At the r2SCAN level, a Si dangling bond (backed by two Si and one Ge, a centre of the Pb family) near the interface of SiO2 on Si0.5Ge0.5(001) strained to Si (0.9 Å into the Si0.5Ge0.5 from interface 1, total charge -1, reaction: Si-H + H in a bond of the channel → bare Si + H2) (remark: one path at one site in one model; the bonds that change differ from those named; the products have a lower arrangement; the same calculation in HSE06 missed its lab check) shows an energy of the final state relative to the neutral dangling bond alone, H2 in the gas and an electron at the conduction edge of Si0.5Ge0.5 of -0.11 eV.